Calculated properties

TiSi<sub>2</sub>(010) [Cmcm] on CaS(100) by r2SCAN+rVV10 => minimum atom–atom distance between film and substrate 2.76 angstrom, interfacial dipole 0.800 eV
B3 Ho1 [No. 26] by r2SCAN (remark: 4f moments left out) => magnetic moment 0.0 Bohr magnetons per atom
BAs(110) covered by BeS(110) by r2SCAN+rVV10 with HSE06 band edges => VBM of BeS relative to BAs -2.59 eV, CBM of BeS relative to BAs -0.265 eV
P42/mnm ZnF2(101) on Pmn21 Te2SO7(010), fit 3 by r2SCAN+rVV10 with HSE06 band edges => VBM of ZnF<sub>2</sub> relative to Te<sub>2</sub>SO<sub>7</sub> 0.0958 eV, CBM of ZnF<sub>2</sub> relative to Te<sub>2</sub>SO<sub>7</sub> 1.42 eV
C1 Si1 Ti2 [No. 166], partner: Mg(0001) by r2SCAN => adhesion work on the Mg(0001) surface (r2SCAN meta-GGA) 2.78 J m-2
Br2 C3 O3 Ru1 [No. 12] by r2SCAN+rVV10 => magnetic moment 0.0 Bohr magnetons per atom
Im-3m Mo(111) on P63/mmc BN(0001), fit 2 by r2SCAN+rVV10 => minimum atom–atom distance between film and substrate 2.70 angstrom, interfacial dipole 1.22 eV
Ti2Ir5Ga [P4/mmm] by r2SCAN => crystallographic density D<sub>x</sub> 16.35 g/cm3, ΔE vs. competing phases 58 meV per atom, E<sub>coh</sub> 6.75 eV/atom, density of states at the Fermi energy 0.57 per eV per atom